Computed values

Compound & Case & Functional & Remark & Piezoelectric constant d33,f of a clamped film (along its normal) [pm/V] \\
\hline
Cd-substituted wurtzite ZnO (8.33% cation-site substitution) & (0001) film, +1% epitaxial strain, one Zn$_{44}$Cd$_{4}$O$_{48}$ SQS supercell, single-domain state & DFT-LDA & the same calculation in r2SCAN+rVV10 missed its lab check & 7.30 \\